formula  system  method  normal kinetic energy of the Si atom at 52.84 fs [eV]  normal kinetic energy of the Si atom at 64.84 fs [eV]  normal kinetic energy of the Si atom at 79.84 fs [eV]  normal kinetic energy of the Si atom at 97.84 fs [eV]  normal kinetic energy of the Si atom at 120.34 fs [eV]
Si(111)–OH  recoil ejection of Si from the surface, Si given 13.62 eV along the outward surface normal, 4 Si-Si bonds to the rest of the surface, Δz = 2.92 Å below the highest atom, 1.15 nm² cell, 0 K, single run  r2SCAN molecular dynamics  2.79  1.91  1.25  0.85  0.66